{"compound": "La5Mg4Sr", "space_group": "P4/mmm, No. 123", "system": "neutral Mg_La defect (13-fold site), supercell size: 40 atoms, reference: pure elements", "method": "GGA-PBEsol", "remark": "doubtful", "formation energy [eV]": 0.04}
{"compound": "Al7As4P3", "space_group": "P1, No. 1", "system": "neutral Va_Al defect (site 6 of 7), supercell size: 28 atoms, reference: pure elements", "method": "GGA-PBEsol", "remark": "doubtful", "formation energy [eV]": 4.25}
{"compound": "SeTe2Zr3", "space_group": "R32, No. 155", "method": "MS2", "computed band gap [eV]": 0.00}
{"compound": "Fe", "space_group": "Fm-3m, No. 225", "system": "(001) surface, d_slab = 6.8 Å", "method": "GGA-PBEsol", "mean distance to the nearest neighbour [Å]": 2.422, "distance between the film's outermost nuclei [Å]": 5.781, "shortest distance between two atoms [Å]": 2.422}
{"compound": "AlAsGaSb", "space_group": "R3m, No. 160", "system": "(11-20) surface, d_slab = 10.4 Å", "method": "HSE", "ionization energy [eV]": 5.23}
{"compound": "Al12Nb2TiW", "space_group": "Cmm2, No. 35", "system": "neutral Ti_Al defect (next to 8 Al, 2 Ti and 2 W), supercell size: 48 atoms, reference: pure elements", "method": "SevenNet-0 (machine-learned potential)", "formation energy [eV]": 0.02}
{"compound": "Mg2ScZn", "space_group": "I4/mmm, No. 139", "system": "(100) surface, d_slab = 11.3 Å", "method": "r²SCAN", "remark": "doubtful", "density of states within about 0.2 eV of the Fermi level [states/eV per atom]": 0.717}
{"compound": "AgInTe2", "space_group": "I-42d, No. 122", "system": "Mo_Ag defect, with 10% molybdenum", "method": "HSE", "remark": "doubtful: the run may have ended in a false, metastable or unconverged electronic or spin state", "net spin moment of the cell [μB]": 1, "largest spin moment on one atom [μB]": 0.029}
{"compound": "ordered Cd0.5Hg0.5S", "space_group": "I-42d, No. 122", "system": "(110) surface, d_slab = 6.2 Å", "method": "HSE", "computed smallest direct gap [eV]": 2.184}
{"compound": "Cu5RuTi6", "space_group": "Cm, No. 8", "method": "r²SCAN", "density of states within about 0.4 eV of the Fermi level [states/eV per atom]": 0.750}
{"compound": "Cl6Fr2NaTl", "space_group": "Fm-3m, No. 225", "system": "neutral Na_Tl defect, 40-atom supercell", "method": "r²SCAN", "computed widest gap near the Fermi level [eV]": 3.110}
{"compound": "Au4PdU", "space_group": "F-43m, No. 216", "method": "BEEF-vdW", "density of states within about 0.4 eV of the Fermi level [states/eV per atom]": 2.482}